Computed values

## cobalt aluminide [#221], antiphase boundary with (110) as its boundary plane, strain ε$_{⊥}$ = −3% (compressive), shift vector 1/2[1$\bar{1}$1], after in-plane sliding from the ideal registry, incl. work against constant stress σ$_{⊥}$
DFT-r2SCAN results
remark: rough
normal displacement across the fault (positive for expansion): 0.16 Å

## the gas-phase ion-pair formation e⁻ + B(SiH3)3 → B(SiH3)2⁺ + SiH3⁻ + e⁻
ωB97M-V//ωB97X-D3(BJ) results
remark: not checked against measurements
thermochemical reaction threshold ΔE(0 K): 9.25 eV